DFT results

r²SCANh run on chalcopyrite-type ZnSnSb2 finished: computed least direct gap = 0.63 eV [experimental value: band gap 0.4 eV (chalcopyrite, 298 K)]